Simulation summary

With GGA-PBEsol, we obtain for ordered Mg<sub>0.5</sub>Zn<sub>0.5</sub>Se in R3m an enthalpy of formation of -0.92 eV per atom.
Calculations on distrontium copper trioxide in Immm with r²SCAN yield an enthalpy of formation of -2.34 eV per atom.
With GGA-PBEsol, we obtain for WMoC in R3m an enthalpy of formation of -0.10 eV per atom.
Calculations on GaAl<sub>2</sub>PN<sub>2</sub> in P3m1 with GGA-PBEsol yield an enthalpy of formation of -0.63 eV per atom.